Yb4SiSe3 (Fmmm) / HSE12s / calculated band gap: 0.00 eV
HfTa2CrC4 (C2/m) / PBEsol+DMFT / calculated band gap: 0.00 eV
L12 AgCu3 (Pm-3m), on the lattice of PdCu3 / HSE06 / calculated band gap: 0.00 eV
Fe5Ge2Si (Fmmm) / HSE06 (remark: not the ground state) / calculated band gap: 0.00 eV
Ta2V3W (R-3m), +2% biaxial strain in the (11-20) plane / HISS+SOC / calculated band gap: 0.00 eV
Co5Al4Si (P4/mmm) / PBEsol / calculated band gap: 0.00 eV
C24H12Cl4N4O2S8 (P-1) / rVV10 / calculated band gap: 0.00 eV
ordered CdAl0.5In1.5Se4 (R-3m) / DD-RSH-CAM / calculated band gap: 1.56 eV